Simulation summary

r2SCAN+rVV10 gives a-Al$_{14.9}$Si$_{13.3}$B$_{12.1}$O$_{45.4}$N$_{14.3}$ (remark: a learned potential made the glass) a mean Born charge (Al) of 2.80 e, a mean Born charge (B) of 2.08 e, a mean Born charge (N) of -2.04 e, a mean Born charge (O) of -1.76 e and a mean Born charge (Si) of 3.19 e.

r2SCAN+rVV10 gives amorphous Al65Zr24Si11 oxide (remark: a learned potential made the glass) a mean Born charge (Al) of 2.86 e, a mean Born charge (O) of -2.00 e, a mean Born charge (Si) of 3.28 e and a mean Born charge (Zr) of 4.68 e.